Simulation summary

crystal  space group  system  theory  result  measured
Sc₂NiP  Amm2  -  r²SCAN+rVV10  density of states within about 0.2 eV of the Fermi level 0.572 states/eV per atom; mean Fermi velocity 2.809 10⁵ m/s  -
η-AuSn₄  Ccce  (010) plane strained biaxially by +0.8%  AM05  density of states within about 0.2 eV of the Fermi level 0.443 states/eV per atom; energy relative to the unstrained cell 0.953 meV/atom; mean in-plane stress, positive in tension 0.618 GPa  -
LaReSi2  Cmcm  -  HSE06  density of states within about 0.2 eV of the Fermi level 0.342 states/eV per atom  -
Nb₃Co₂Cu  P3̄m1  -2% [112̄0] uniaxial strain  r2SCAN  density of states within about 0.2 eV of the Fermi level 0.795 states/eV per atom; energy relative to the unstrained cell 3.676 meV/atom; uniaxial stress, positive in tension -4.144 GPa  -
Pd₃In  Pm3̄m  under uniaxial strain of +1.6% in the [110] direction, other dimensions fixed  r2SCAN  density of states within about 0.2 eV of the Fermi level 0.741 states/eV per atom; mean Fermi velocity 3.799 10⁵ m/s; energy relative to the unstrained cell 2.802 meV/atom; uniaxial stress, positive in tension 3.429 GPa  -
HfZrRu2Sb2  P-4m2  +2.4% uniaxial strain along [110], other dimensions held  r2SCAN  density of states within about 0.2 eV of the Fermi level 1.270 states/eV per atom; energy relative to the unstrained cell 8.255 meV/atom; uniaxial stress, positive in tension 5.087 GPa  -
Ga₂AlN₂P  P3m1  (112̄0) plane strained biaxially by -2%  r2SCAN  density of states within about 0.2 eV of the Fermi level 0.045 states/eV per atom; Drude plasma energy (mean over directions) 1.534 eV; resistivity times mean free path, ρλ (mean over directions) 117.0 10⁻¹⁶ Ω m²; energy relative to the unstrained cell 10.79 meV/atom; mean in-plane stress, positive in tension -6.457 GPa  -
Mg₂LiNi  P4/mmm  -  PBEsol  density of states within about 0.2 eV of the Fermi level 0.584 states/eV per atom; shear modulus (Hill average) 31.05 GPa; Young's modulus (Hill average) 78.77 GPa; elastic constant C11 114.4 GPa; elastic constant C12 12.65 GPa; elastic constant C13 46.42 GPa  -
MoPd₆Zn  P4/mmm  -  r²SCAN+rVV10  density of states within about 0.2 eV of the Fermi level 0.485 states/eV per atom  -
Zr₂PdBi₃  P4̄m2  -  HSE06  density of states within about 0.2 eV of the Fermi level 0.445 states/eV per atom  -
L12 VPt₃  -  +1% [111] uniaxial strain  r²SCAN+SOC  density of states within about 0.2 eV of the Fermi level 0.935 states/eV per atom; largest spin moment on one atom 1.682 μB; largest orbital moment on one atom, in size 0.047 μB  unstrained VPt3 (phase not stated): ordered moment 1 μB (for V, 1.7 K, atomically ordered)
YScPdPt  Amm2  on the lattice of YScPdCu  rMS-RPBEl  density of states within about 0.2 eV of the Fermi level 0.689 states/eV per atom; mean Fermi velocity 4.267 10⁵ m/s  -